DFT results

compound, symmetry, system, method, result
TiSi3C4, P3m1, [0001] axis strained uniaxially by +1.6%, MS-B86bl, "energy relative to the unstrained cell 3.707 meV/atom; uniaxial stress, positive in tension 6.742 GPa"
dicobalt carbide (Co2C), Pnnm, (001)-plane biaxial strain: -1.5%, PET-OMat-S (machine-learned potential), "energy relative to the unstrained cell 5.203 meV/atom; mean in-plane stress, positive in tension -6.252 GPa"